## Sn3TiSSe7 (space group P3m1, no. 156)
PBEsol0 results
calculated energy gap: 1.3 eV

## ZnAg2SiO4 (space group I-4, no. 82)
r2SCAN0 results
calculated energy gap: 3.1 eV